InGaZnO4 in the amorphous phase, O atom (bonded to 1 In, 1 Ga and 1 Zn; to 2 Ga and 1 Zn without the defect; 3.05 Å from the defect) at an O vacancy holding one H (charge -1; as H on metal; the missing O was bonded to 1 In, 2 Ga and 1 Zn; nearest metals Ga at 1.8 Å, Ga at 2.1 Å, In at 2.3 Å, Zn at 2.4 Å and In at 3.7 Å); r2SCAN (remark: such values missed their lab check; a learned potential made the glass; metals trap two of the electrons, and in HSE06 such forms are almost never as stable as charge +1); C_Q (e²qQ/h) of ¹⁷O: -4.83 MHz; quadrupolar asymmetry parameter η_Q: 0.88